## hexagonal LuCuSn (P6$_{3}$mc)
r2SCAN results
lutetium electric field gradient (V$_{zz}$): -3.79 ×10²¹ V/m²
EFG asymmetry parameter η at the Lu site: 0.00
magnitude of C$_{Q}$(Lu): 320 MHz
highest NQR transition frequency for Lu: 68.5 MHz
copper electric field gradient (V$_{zz}$): -0.28 ×10²¹ V/m²
EFG asymmetry parameter η at the Cu site: 0.00